Simulation summary

- Cu(100) surface alloy with 25 at.% Ag in the outermost layer: RPBE (remark: the added element's arrangement is assumed) WF 4.2 eV
- WSi$_{2}$, (3 2 -1) face, C11b structure, unreconstructed, vicinal to (110), lowest-energy edge termination in PBEsol at midway chemical potentials, whose least coordinated atom is Si with 5 neighbours, stoichiometric: RPBE on rescaled PBEsol geometries (remark: not checked against measurements) WF 4.3 eV
- Ta(110) surface alloy with 25 at.% Mo in the outermost layer: r2SCAN+rVV10 (remark: the added element's arrangement is assumed) WF 4.8 eV
- Ru(0001) surface alloy with 25 at.% Ir in the outermost layer: GGA-PBEsol (remark: the added element's arrangement is assumed) WF 5.3 eV